Calculations on hole-type charge carriers in SiAsTe₃ (R3̄, no. 148) with HSE06 + spin-orbit coupling yield a thermoelectric power (TEP) at room temperature with doping of 1e+18 per cubic centimetre of 552 μV/K, a thermoelectric power (TEP) at room temperature with doping of 1e+19 per cubic centimetre of 354 μV/K, a thermoelectric power (TEP) at room temperature with doping of 1e+20 per cubic centimetre of 158 μV/K and a thermoelectric power (TEP) at room temperature with doping of 1e+21 per cubic centimetre of 32 μV/K. With r²SCAN, we obtain for RbGa₃ (I4̄m2, no. 119) (remark: signs depend on the cell's orientation) a piezoelectric modulus e15 of 0.14 C/m² and a piezoelectric modulus e31 of -0.02 C/m². Calculations on Na5CaBr7 (Cmcm) with r2SCAN+rVV10 yield a maximum phonon frequency of 232 1/cm, a highest LO phonon frequency at Γ of 232 1/cm, an average phonon frequency ⟨ω⟩ of 119 1/cm, an equivalent Debye temperature for the first phonon frequency moment of 228 K, a maximum phonon gap of 0 1/cm and a phonon zero-point energy E_ZP of 22.1 meV atom⁻¹. Calculations on LaGaOS2 (Pbcm) with HSE yield an ion-clamped dielectric constant of 5.92, a RI of 2.43, an optical anisotropy Δn of 0.138, a reflectance in the transparent region below the gap of 0.174 and an optical polarizability of 13.8 Å³ per formula unit. With r²SCAN, we obtain for MgZn₂O₃ (Cc, no. 9) an averaged Mg self-IFC of 219 N/m, an averaged Zn self-IFC of 176 N/m and an averaged O self-IFC of 209 N/m. With r²SCAN, we obtain for MgIn2GeN4 (I-42m) (at 600 K) a cubic anharmonicity of the forces at classical thermal amplitudes as a percentage of the harmonic term of 22, a Γ_4ph as a percentage of Γ_total for heat-carrying phonons of 9 and an off-diagonal contribution to lattice thermal conductivity in percent of 1. With r²SCAN, we obtain for the O 1s core level of Sr5Nb4O15 (P-3c1) (reference: IrO2, in space group 136) a VBM-referenced binding energy (BE) of 527.58 eV, a core-level ΔE_b of -2.42 eV, a ΔBE (initial-state contribution) of -3.72 eV and a screening contribution to the core-level shift of 1.30 eV. With r2SCAN+rVV10, we obtain for Ba₆ZrS₈ (Fm3̄m, no. 225) (evaluated at temperature T = 300 K) a cubic anharmonicity of the forces at classical thermal amplitudes as a percentage of the harmonic term of 19, a Γ_4ph as a percentage of Γ_total for heat-carrying phonons of 5 and an off-diagonal contribution to lattice thermal conductivity in percent of 6. With r²SCAN, we obtain for IrWO₆ (P2₁/c, no. 14) an average phonon frequency of the Ir atoms of 226 1/cm, an average phonon frequency of the W atoms of 160 1/cm and an average phonon frequency of the O atoms of 459 1/cm. Calculations on hole-type charge carriers in InVO₂(SeO₃)₂ (Pm, no. 6) with r2SCAN + spin-orbit coupling yield a thermoelectric power (TEP) at room temperature with doping of 1e+18 per cubic centimetre of 615 μV/K, a thermoelectric power (TEP) at room temperature with doping of 1e+19 per cubic centimetre of 417 μV/K, a thermoelectric power (TEP) at room temperature with doping of 1e+20 per cubic centimetre of 225 μV/K and a thermoelectric power (TEP) at room temperature with doping of 1e+21 per cubic centimetre of 70 μV/K. Calculations on CaSiAs₂ (I4̄2d, no. 122) with r²SCAN (remark: without LO-TO splitting) yield a highest-frequency Γ mode without LO–TO splitting of 413 1/cm. Calculations on electron carriers in Ba₂ZnBiSb (Cmc2₁, no. 36) with r2SCAN + spin-orbit coupling (remark: The undoped crystal's own electrons and holes change the coefficient by 10 μV/K or more up to 10¹⁹ per cm³ at 600 K and up to 10¹⁹ at 900 K, and the second set's often at heavier doping and lower temperature too. Those values hang on the gap, and on giving electrons and holes the same relaxation time. r2SCAN usually makes a gap too narrow. HSE06 gives these bands a gap of 0.25 eV) yield a thermoelectric power (TEP) at 600 K with doping of 1e+18 per cubic centimetre of -89 μV/K, a thermoelectric power (TEP) at 600 K with doping of 1e+19 per cubic centimetre of -181 μV/K and a thermoelectric power (TEP) at 600 K with doping of 1e+20 per cubic centimetre of -123 μV/K. Calculations on BaTb2O4 (Pnma) with r²SCAN yield a r.m.s. amplitude of vibration of barium parallel to the a axis at 298 K of 0.078 Å, a root mean square displacement (RMSD) of Ba along the crystallographic b axis at 298 K of 0.078 Å, a 298 K rms displacement ⟨u_c²⟩^(1/2) of barium atoms of 0.085 Å, a r.m.s. amplitude of vibration of terbium parallel to the a axis at 298 K of 0.069 Å, a root mean square displacement (RMSD) of Tb along the crystallographic b axis at 298 K of 0.062 Å and a 298 K rms displacement ⟨u_c²⟩^(1/2) of terbium atoms of 0.067 Å. Calculations on electron carriers in NH₄NaPO₃F·H₂O (Pc, no. 7) with HSE06 + spin-orbit coupling yield a thermoelectric power (TEP) at 900 K with doping of 1e+18 per cubic centimetre of -553 μV/K, a thermoelectric power (TEP) at 900 K with doping of 1e+19 per cubic centimetre of -356 μV/K and a thermoelectric power (TEP) at 900 K with doping of 1e+20 per cubic centimetre of -171 μV/K. Calculations on NiIrTeO₆ (P3̄1c, no. 163) (evaluated at temperature T = 300 K) with r2SCAN+U yield a κ_ph of 9.6 W/m-K, a κ_L (isotopically pure) of 9.7 W/m-K, a κ_lat (grain size 100 nm) of 5.8 W/m-K, a lattice thermal diffusivity (D_lat) of 3.4 mm²/s, a C_V of 2.79 MJ/(m³ K) and a heat-capacity-weighted anharmonic linewidth-to-frequency ratio in percent of 1.3. Calculations on WMoTe4 (Cmm2) with HSE06 + spin-orbit coupling yield a 600 K thermoelectric power (TEP) without doping of -140 μV/K and a 900 K thermoelectric power (TEP) without doping of -116 μV/K. With HSE06 + spin-orbit coupling, we obtain for hole-type charge carriers in Sr₄BiSbO (I4mm, no. 107) a highest power factor normalised by the relaxation time at room temperature of 4.2 ×10¹⁰ W/(m K² s), a highest power factor normalised by the relaxation time at 600 K of 12 ×10¹⁰ W/(m K² s) and a highest power factor normalised by the relaxation time at 900 K of 20 ×10¹⁰ W/(m K² s). Calculations on SrFeIrO5 (P-1) with PBEsol+U yield an ion-clamped dielectric constant of 11.9, an ionic dielectric constant of 9.62, a RI of 3.45, an optical anisotropy Δn of 0.635, a reflectance in the transparent region below the gap of 0.303 and an optical polarizability of 19.4 Å³ per formula unit. Calculations on hole-type charge carriers in LiReO₂F₄ (P4̄2₁m, no. 113) with r2SCAN + spin-orbit coupling (remark: The holes are so heavy that they may hop rather than move in bands, which the calculation assumes) yield a thermoelectric power (TEP) at 900 K with doping of 1e+18 per cubic centimetre of 863 μV/K, a thermoelectric power (TEP) at 900 K with doping of 1e+19 per cubic centimetre of 664 μV/K, a thermoelectric power (TEP) at 900 K with doping of 1e+20 per cubic centimetre of 466 μV/K and a thermoelectric power (TEP) at 900 K with doping of 1e+21 per cubic centimetre of 264 μV/K. With HSE, we obtain for Ba2ScRuO6 (Fm-3m) an ion-clamped dielectric constant of 5.43, a RI of 2.33, an optical anisotropy Δn of 0.000, a reflectance in the transparent region below the gap of 0.160 and an optical polarizability of 19.2 Å³ per formula unit. Calculations on body-centered tetragonal NbO₂ (I4₁/a, no. 88) with r²SCAN yield an α_V/3 at 1300 K of 3.6 ×10⁻⁶ K⁻¹. Calculations on BaMg₆Ag₄ (P6̄m2, no. 187) with r²SCAN yield a temperature coefficient of resistivity at room temperature of 0.35 % per K, a resistivity ρ at T = 77 K of 4.2 uOhm cm, an electrical resistivity ρ at room temperature of a 8 nm wire oriented along the most favourable of the three axes of 24 uOhm cm, a current-weighted MFP at room temperature of 6.7 nm, a Drude scattering time τ at room temperature of 10 fs and a κ_e (Wiedemann–Franz, 300 K) of 32 W/m-K. Calculations on CsErZnSe₃ (Cmcm, no. 63) (evaluated at temperature T = 600 K) with r2SCAN+rVV10 yield a κ_L,a of 1.3 W/m-K, a b-direction phonon thermal conductivity k_ph of 0.36 W/m-K and a c-axis phonon thermal conductivity k_ph of 0.76 W/m-K. With r²SCAN, we obtain for Zn₂SnSiN₄ (Pmn2₁, no. 31) (evaluated at temperature T = 300 K) a phonon frequency at 50% of cumulative κ_lat (grain size 100 nm) of 94 1/cm and a phonon frequency at 90% of cumulative κ_lat (grain size 100 nm) of 162 1/cm. Calculations on electron carriers in Zn₂GeSiAs₄ (I4̄2m, no. 121) with r2SCAN + spin-orbit coupling (remark: The undoped crystal's own electrons and holes change the coefficient by 10 μV/K or more up to 10¹⁹ per cm³ at 300 K, up to 10¹⁹ at 600 K and up to 10²⁰ at 900 K, and the second set's often at heavier doping and lower temperature too. Those values hang on the overlap, and on giving electrons and holes the same relaxation time. r2SCAN can close a real gap. HSE06 gives these bands a gap of 0.35 eV) yield a highest power factor normalised by the relaxation time at room temperature of 3.4 ×10¹⁰ W/(m K² s), a highest power factor normalised by the relaxation time at 600 K of 13 ×10¹⁰ W/(m K² s) and a highest power factor normalised by the relaxation time at 900 K of 34 ×10¹⁰ W/(m K² s). With PBEsol + spin-orbit coupling, we obtain for CaLaPtZn (Amm2) a Drude plasma frequency in the a direction of 3.2 eV, a ħω_p,b of 2.9 eV and a c-axis plasma frequency of 2.9 eV. With r²SCAN, we obtain for cubic NbC a phonon energy at which the cumulative resistivity at 77 K reaches 50% of its total of 17 meV. With r2SCAN + spin-orbit coupling, we obtain for electron carriers in Rb₂Cr₂O₇ (C2/c, no. 15) (remark: The electrons are so heavy that they may hop rather than move in bands, which the calculation assumes) a thermoelectric power (TEP) at 600 K with doping of 1e+18 per cubic centimetre of -834 μV/K, a thermoelectric power (TEP) at 600 K with doping of 1e+19 per cubic centimetre of -636 μV/K, a thermoelectric power (TEP) at 600 K with doping of 1e+20 per cubic centimetre of -438 μV/K and a thermoelectric power (TEP) at 600 K with doping of 1e+21 per cubic centimetre of -238 μV/K. Calculations on holes in As2S5 (C2/c) with HSE06 + spin-orbit coupling yield a highest power factor normalised by the relaxation time at room temperature of 13 ×10¹⁰ W/(m K² s), a highest power factor normalised by the relaxation time at 600 K of 30 ×10¹⁰ W/(m K² s) and a highest power factor normalised by the relaxation time at 900 K of 45 ×10¹⁰ W/(m K² s). Calculations on Cu₂ZnO₄ (R3m, no. 160) with r²SCAN yield a √⟨u²⟩ per Cartesian component for Cu at 298 K of 0.068 Å, a √⟨u²⟩ per Cartesian component for Zn at 298 K of 0.075 Å and a √⟨u²⟩ per Cartesian component for O at 298 K of 0.077 Å. With r²SCAN, we obtain for PrPt₃B (P4mm, no. 99) a critical temperature T_c (Coulomb pseudopotential μ* = 0.10, 4f moments excluded) of 0.00 K and a critical temperature T_c (Coulomb pseudopotential μ* = 0.16, 4f moments excluded) of 0.00 K. Calculations on hole-type charge carriers in half-Heusler ScNiBi (F4̄3m, no. 216) with r2SCAN + spin-orbit coupling (remark: The undoped crystal's own electrons and holes change the coefficient by 10 μV/K or more up to 10¹⁸ per cm³ at 300 K, up to 10²⁰ at 600 K and up to 10²⁰ at 900 K, and the second set's often at heavier doping and lower temperature too. Those values, of which some even have their sign reversed, hang on the gap, and on giving electrons and holes the same relaxation time. HSE06 gives these bands a gap of 0.18 eV) yield a thermoelectric power (TEP) at 900 K with doping of 1e+18 per cubic centimetre of -2 μV/K, a thermoelectric power (TEP) at 900 K with doping of 1e+19 per cubic centimetre of 15 μV/K, a thermoelectric power (TEP) at 900 K with doping of 1e+20 per cubic centimetre of 132 μV/K and a thermoelectric power (TEP) at 900 K with doping of 1e+21 per cubic centimetre of 93 μV/K.